{"formula": "gaseous GeH(GeH3)", "case": "name: (germyl)hydridogermanium", "xc": "B2GP-PLYP-D3(BJ)//ωB97X-D3(BJ)", "remark": "not checked against measurements", "adiabatic ionisation potential (AIP) [eV]": 8.12, "vertical electron affinity (VEA) [eV]": 1.43, "adiabatic electron affinity EA_ad [eV]": 1.56, "anion VDE [eV]": 1.62}
{"formula": "Ir growth on Ir(211) by thermal ALD, half-cycle A: Ir(CH2CHCH2)(CO)3, half-cycle B: H2O", "case": "doses: 10 Pa for 2 s then 100 Pa for 10 s, with 5 s purges", "xc": "a mean-field microkinetic model on RPBE//rev-vdW-DF2 (worse than guessing on published processes)", "remark": "this model missed its lab check; every site acts as a step edge in the model; the precursor already loosens a ligand as it lands; the model has no sink for the precursor's carbon, so any that stays limits growth; near this end, growth that counts as self-limited may still rise with the dose", "minimum ALD-window substrate temperature (50–400 °C scanned) [°C]": 300}
{"formula": "polar orthorhombic (Pca21) HfO2 with Sc on 3.12% of the cation sites and Ta on 3.12% of the cation sites", "case": "stress-free, one quasi-random Hf30ScTaO64 cell", "xc": "r2SCAN+rVV10", "average Bader charge per Sc atom [e]": 2.14, "average Bader charge per Hf atom [e]": 2.73, "average Bader charge per Ta atom [e]": 3.04, "average Bader charge per O atom [e]": -1.36}
{"formula": "Al(CH3)3* + TiBr4* -> Al(CH3)3Br* + TiBr3* on γ-TiAl(110) with Al termination", "xc": "r2SCAN+rVV10//rev-vdW-DF2", "remark": "the same calculation in rev-vdW-DF2 missed its lab check; the energy of spin polarization is rev-vdW-DF2's; may be too high, as its change with spin is borrowed; the path may rise further; a much lower path may exist; only an estimate, as no saddle converged; the slab's lower magnetic state isn't used", "transition-state energy relative to the separately adsorbed reactants [eV]": 2.86}
{"formula": "acid-mediated (H3O⁺) hydrolytic scission of the Si–O bond in aqueous Si(OH)3-OGa(OH)2(H2O) (a molecular model of gallium silicate)", "case": "3 further explicit waters, etchant at 1 mol/L, associative path", "xc": "LC-ωPBE-D3(BJ)/SMD//B3LYP-D4", "remark": "this method missed its lab check; the metal has fewer neighbors than in many solids, so may react far more easily than its film; the metal may hold too few waters; forms with a further bridge, which can be much lower, were left out", "maximum Gibbs energy rise from the reactants or any minimum to a later transition state at 25 °C [kJ/mol]": 58.7, "base-10 logarithm of the per-bond Eyring rate in s⁻¹ at 25 °C and an etchant concentration of 1 mol L⁻¹": 2.5}
{"formula": "the reaction SiHF3* → SiF3* + H* on Rh(211)", "xc": "r2SCAN+rVV10//rev-vdW-DF2", "remark": "not checked against measurements; the slab's lower magnetic state isn't used", "ΔE_rxn (species adsorbed separately) [eV]": -1.68}
{"formula": "amorphous multicomponent oxide with In, Ga and Zn cations in a mole ratio of 2:3:1", "case": "O atom (bonded to 3 In and 1 Ga; 2.49 Å from the defect) at interstitial H (charge -1; as H on metal; nearest metals In at 1.8 Å, In at 2.1 Å, Ga at 2.9 Å, In at 3.0 Å and Ga at 3.4 Å)", "xc": "HSE06 on r2SCAN geometries", "remark": "such values missed their lab check; a learned potential made the glass; usually not the lowest form at this charge", "¹⁷O NMR quadrupolar coupling parameter C_Q [MHz]": -2.55}
{"formula": "6-cation-layer α-Al2O3(11-20) slab (corundum, R-3c) in vacuum", "case": "indexed on a 4.8 × 4.8 × 13.0 Å cell, with 2 × (O replaced by NH) on each face per 36 Å² cell", "xc": "one-shot HSE06 on r2SCAN+rVV10 orbitals and geometries", "remark": "not checked against measurements; sensitive to the arrangement of H; the k-mesh can miss a band edge", "depth of the bulk conduction band minimum below the mean vacuum level of the two faces [eV]": -0.68}
{"formula": "Si0.5Ge0.5(100)-(2×1), with one H on each dimer atom", "case": "etch step (*Ge)2(*GeH)SiH + HF(g) → (*Ge)2SiHF + *GeH2 (HF breaking the Si-Ge dimer bond), at a site where one Si atom starts bonded to H at 1.49, Ge at 2.38, Ge at 2.39, Ge at 2.44 Å, 1.22 nm² cell", "xc": "ωB97M-V//r2SCAN+rVV10", "remark": "not checked against measurements; one random arrangement of the alloy", "adsorption energy of the reactant in the initial state, negative when bound [eV]": -0.21, "reaction energy from the separated reactants to the product [eV]": -1.19}
{"formula": "monoclinic (P21/c) ZrO2 with Sm on 18.8% of the cation sites and compensating vacancies on 4.69% of the O sites", "case": "stress-free, one quasi-random Zr26Sm6O61 cell", "xc": "HSE06 hybrid DFT", "remark": "not checked against measurements", "tr(ε∞)/3": 4.34}
{"formula": "low-density amorphous structure of InGaZnO4 at 4.75 grams per cubic centimetre", "case": "O atom (bonded to 2 In and 2 Zn; 3.45 Å from the defect) at an O vacancy (charge 0; the missing O was bonded to 1 In, 1 Ga and 1 Zn; nearest metals In at 1.6 Å, Ga at 1.7 Å, Zn at 1.8 Å, In at 3.7 Å and Zn at 4.0 Å)", "xc": "HSE06 on r2SCAN geometries", "remark": "such values missed their lab check; a learned potential made the glass", "¹⁷O NMR quadrupolar coupling parameter C_Q [MHz]": 2.06}
{"formula": "unsupported (010) nanosheet comprising 6 cationic layers of orthorhombic Pca21-HfO2", "case": "polar axis c, with 2 H2O taken up on each face per 26 Å² cell", "xc": "r2SCAN+rVV10", "remark": "not checked against measurements", "formation energy relative to monoclinic P21/c bulk and gas-phase H2O at 0 K [meV per cation]": 7.0, "parent-crystal ΔE vs. bulk monoclinic (P21/c) [meV per cation]": 44.8}
{"formula": "wurtzite GaN with Dy on 25% of the cation sites", "case": "stress-free, one quasi-random Ga36Dy12N48 cell", "xc": "r2SCAN+rVV10", "remark": "this method missed its lab check", "ε∞ perpendicular to c": 5.96, "high-frequency dielectric constant parallel to the c axis": 6.03}
{"formula": "amorphous multicomponent oxide with In, Ga and Zn cations in a mole ratio of 1:3:2", "case": "O atom (bonded to 1 In and 2 Ga; 2.55 Å from the defect) at an O vacancy holding one H (charge -1; as H on metal; the missing O was bonded to 1 In, 1 Ga and 1 Zn; nearest metals Zn at 1.5 Å, Ga at 1.6 Å, In at 2.4 Å, Ga at 3.1 Å and Zn at 3.3 Å)", "xc": "HSE06 on r2SCAN geometries", "remark": "such values missed their lab check; a learned potential made the glass; the structure isn't a minimum in HSE06; metals trap two of the electrons, and in HSE06 such forms are almost never as stable as charge +1", "¹⁷O NMR quadrupolar coupling parameter C_Q [MHz]": 5.57}
{"formula": "Ni-for-Si substitution at the (101) twin boundary of MnP-structure NiSi", "case": "1.98 solute atoms per nm²", "xc": "LAK + Landauer transport", "remark": "the same calculation in r2SCAN missed its lab check on pure metals' clean boundaries; a lower structure may exist; may not be converged", "solute-induced increase in specific grain boundary resistance [fΩ m²]": 1.1, "ASR (area-specific resistance) [fΩ m²]": 2.86, "average electron reflection coefficient [%]": 63.9, "conductance per area from the Landauer formula [×10¹⁵ S/m²]": 0.2236}
{"formula": "perovskite SrTiO3:La,Al (1 La_Sr + 1 Al_Ti per 4 f.u.)", "case": "lowest arrangement found, (111) film at 0% biaxial strain, space group P1, pseudocubic axes a ≤ b ≤ c", "xc": "PBEsol on r2SCAN+rVV10 geometries", "remark": "not checked against measurements; for one orientation of the dopants", "a-axis Born effective charge averaged over the O atoms [e]": -2.90, "⟨Z*bb⟩ of O [e]": -2.97, "average Born effective charge of O along the c axis [e]": -2.97}